First-principles data

formula	case	theory	remark	⁷¹Ga QCC (C_Q) [MHz]	quadrupole asymmetry parameter η
amorphous gallium zinc oxide with an atomic Ga:Zn ratio of 5:1	Ga atom (bonded to 4 O; 3.07 Å from the defect) at an O vacancy with one H 2.2 Å away (charge -1; as H on metal; the missing O was bonded to 2 Ga and 1 Zn; the metals nearest to the vacant site are Ga at 1.4 Å, Ga at 1.6 Å, Zn at 2.4 Å, Ga at 2.7 Å and Zn at 3.1 Å)	DFT (r2SCAN)	such values missed their lab check; a learned potential made the glass; metals trap two of the electrons; the sign means little, as η is near 1	-18.3	0.90
amorphous indium gallium oxide with an atomic In:Ga ratio of 1:2	Ga atom (bonded to 5 O at 1.88 to 2.00 Å), defect-free, quenched sample 4	DFT (r2SCAN)	such values missed their lab check; a learned potential made the glass; the sign means little, as η is near 1	-10.6	0.91